Simulation summary

Task: estimate the DFT (PBEsol) result for ZnZr4In5 (P4/mmm).
Answer: theoretical E_g 0.0 eV

Task: estimate the GW (G0W0@HSE06) result for Pd2TeSeO6 (Cm).
Answer: theoretical E_g 3.0 eV

Q: What does CAM-B3LYP+SOC give for CdMg3Zn4Se8 (P3m1)?
A: The theoretical E_g is 4.6 eV.

Q: What does RS-DDH give for C₄H₆I₂N₂Zn (Cmcm, orthorhombic) (under 4 GPa)?
A: The theoretical E_g is 5.8 eV.

Q: What does HSE06 hybrid DFT give for CsTaAs₂O₈ (C2/m, monoclinic)?
A: The theoretical E_g is 5.1 eV.

Q: What does HSE06 hybrid DFT give for LiZrRhSn (F4̄3m, cubic)?
A: The theoretical E_g is 1.8 eV.

Q: What does DFT (PBEsol) give for ScCr₄C₄ (I4/m, tetragonal) (under 2 GPa)?
A: The theoretical E_g is 0.0 eV.

Q: What does TASK give for VMoAlGe3 (Cm)?
A: The theoretical E_g is 0.0 eV.

Q: What does GW (G0W0@HSE06) give for La4Cu4O4SSe3 (P4mm) (+1.6% uniaxial strain along [110], other dimensions held)?
A: The theoretical E_g is 2.7 eV.

Q: What does PBEsol+D3(BJ) give for InAl₂GaSb₃As (Pm, monoclinic) (+1% (001) biaxial strain)?
A: The theoretical E_g is 0.0 eV.

Q: What does rVV10 give for PbH3BrClF (Pnma) (at 1 GPa)?
A: The theoretical E_g is 2.2 eV.

Task: estimate the DFT (PBEsol) result for RhCo₂Ni₈ (C2/m, monoclinic) (-0.8% (010) biaxial strain).
Answer: theoretical E_g 0.0 eV

Q: What does HSE06 hybrid DFT give for CPb3 (Pmmn)?
A: The theoretical E_g is 0.0 eV.

Q: What does DFT-LDA give for C₁₆H₆N₄O₄ (P2₁, monoclinic)?
A: The theoretical E_g is 1.3 eV.

Task: estimate the DFT (PBEsol) result for WAlO₄ (Cmmm, orthorhombic) (-0.75% (001) biaxial strain).
Answer: theoretical E_g 0.0 eV

Q: What does DD-RSH-CAM give for Ca2ScTaO6 (Fm-3m)?
A: The theoretical E_g is 5.9 eV.

Task: estimate the HSE06 hybrid DFT result for Na₃VTe₄ (R3m, rhombohedral) (under 3 GPa).
Answer: theoretical E_g 0.7 eV

Task: estimate the r2SCAN meta-GGA result for ZnCu₂In₂S₅ (P1, triclinic).
Answer: theoretical E_g 0.2 eV

Q: What does DFT (PBEsol) give for Mn2AlGaGe2 (Imma) (spins alternating (110) planes)?
A: The theoretical E_g is 0.0 eV.

Task: estimate the r2SCAN meta-GGA result for AuNi₂VS₄ (P4̄2m, tetragonal).
Answer: theoretical E_g 0.0 eV

Task: estimate the B1WC result for BaAu₂HfTe₄ (I222, orthorhombic).
Answer: theoretical E_g 2.0 eV

Q: What does r2SCAN meta-GGA give for Cs₂TlCrF₆ (Fm3̄m, cubic)?
A: The theoretical E_g is 3.4 eV.

Task: estimate the r2SCAN meta-GGA result for TaMnIr₂ (Pmmm, orthorhombic) (+1.5% (001) biaxial strain) (remark: not the ground state).
Answer: theoretical E_g 0.0 eV

Task: estimate the HISS result for Mo₄Ag (I4/m, tetragonal).
Answer: theoretical E_g 0.0 eV

Task: estimate the HSE06 hybrid DFT result for Sr₂Cu₂SiGe₃ (Amm2, orthorhombic).
Answer: theoretical E_g 0.0 eV

Task: estimate the SG4 result for TaNb₆ (I4/mmm, tetragonal) (+2.4% (001) biaxial strain).
Answer: theoretical E_g 0.0 eV

Task: estimate the rVV10 result for C₈H₄N₂ (P2₁/c, monoclinic) (under 3 GPa).
Answer: theoretical E_g 2.7 eV

Task: estimate the HSE06 hybrid DFT result for Mg₂YSbO₆ (R3, rhombohedral).
Answer: theoretical E_g 5.4 eV

Q: What does r2SCAN+D3(BJ) give for C₉H₄BrN₃S₂ (P2₁/c, monoclinic)?
A: The theoretical E_g is 1.5 eV.

Q: What does HSE06 hybrid DFT give for Cd₂SnS₃ (P3̄m1, trigonal)?
A: The theoretical E_g is 0.7 eV.

Q: What does r2SCAN-L give for Pb₂Sn₂MgSe₅ (R3m, rhombohedral)?
A: The theoretical E_g is 0.2 eV.

Q: What does HSE06 hybrid DFT give for Cu₂ZnSnS₄ (Ama2, orthorhombic) (+2.4% strain along the [100] axis, no transverse cell relaxation)?
A: The theoretical E_g is 0.0 eV.